DFT results

1. triclinic Mo4Te3S5 in No. 1, neutral Te antisite on the S site (site 5 of 5), 24-site supercell, all Δμ = 0 relative to the elemental phases: PET-MAD-S 1.6+D3(BJ) (machine-learned potential) ΔE_f 1.16 eV
2. trigonal Pt3SeS5 in No. 156, neutral S vacancy (site 3 of 5), 36-site supercell, all Δμ = 0 relative to the elemental phases: optB88-vdW (remark: doubtful: it includes the strain energy of another functional's geometry) ΔE_f 1.89 eV
3. hexagonal W2SSe3 in No. 187, neutral Se vacancy (site 1 of 3), 36-site supercell, all Δμ = 0 relative to the elemental phases: LDA (remark: doubtful: it includes the strain energy of another functional's geometry) ΔE_f 3.20 eV
4. HfSnSSe3 in P3m1, neutral Sn-on-Se antisite (site 2 of 3), 24-atom cell, from the pure elements: SevenNet-0+D3(BJ) (machine-learned potential) ΔE_f 1.86 eV
5. trigonal Ga8Se7S in No. 156, neutral Se vacancy (site 2 of 7), 48-site supercell, all Δμ = 0 relative to the elemental phases: PBE+D4 (remark: doubtful: it includes the strain energy of another functional's geometry) ΔE_f 2.85 eV
6. rhombohedral InGaPSb in No. 160, neutral P antisite on the Sb site, 28-site supercell, all Δμ = 0 relative to the elemental phases: revPBE (remark: doubtful: it includes the strain energy of another functional's geometry) ΔE_f -0.78 eV
7. B2 MgSc in No. 221, neutral Sc antisite on the Mg site, Mg-rich limit, 32-atom supercell: PET-MAD-S 1.6 (machine-learned potential) ΔE_f 0.63 eV
8. HfSnS3Se in P3m1, neutral Se-on-Sn antisite, 24-atom cell, from the pure elements: PBEsol (remark: doubtful: it includes the strain energy of another functional's geometry) ΔE_f 2.18 eV
9. tetragonal LiZnNbO4 in No. 91, neutral Zn vacancy, 28-site supercell, all Δμ = 0 relative to the elemental phases: PBE (remark: doubtful: it includes the strain energy of another functional's geometry) ΔE_f 6.33 eV
10. Ga2Al4PAs5 in P3m1, neutral Ga-on-As antisite (site 4 of 5), 36-atom cell, from the pure elements: r2SCAN (remark: doubtful: it includes the strain energy of another functional's geometry) ΔE_f 3.50 eV
11. orthorhombic SnGeO4 in No. 30, neutral Ge antisite on the Sn site, 24-site supercell, all Δμ = 0 relative to the elemental phases: PBEsol+D3(BJ) (remark: doubtful: it includes the strain energy of another functional's geometry) ΔE_f 0.36 eV
12. trigonal MoWSSe3 in No. 156, neutral Se vacancy (site 3 of 3), 24-site supercell, all Δμ = 0 relative to the elemental phases: optB88-vdW (remark: doubtful: it includes the strain energy of another functional's geometry) ΔE_f 2.53 eV